Simulation summary

When Al3 Ga1 P3 Sb1 (Amm2) is calculated with PET-OMat-S (machine-learned potential) (remark: without LO-TO splitting), the top zone-centre optical mode is 402 cm-1.

When KRbMgZn2Se4 (Cm) is calculated with DFT (PBEsol), the mean atomic volume is 25 Å³/atom.

We ran HSE06 hybrid DFT on As1 Cd1 P1 Sr2 (P2₁/m) and found that its mean bond length at the Cd site for 3-fold coordination is 2.694 Å.

We ran DFT (PBEsol) on As2 Cu1 O4 (P4/ncc) (remark: not the ground state) and found that its E_form is -1.0 eV per atom.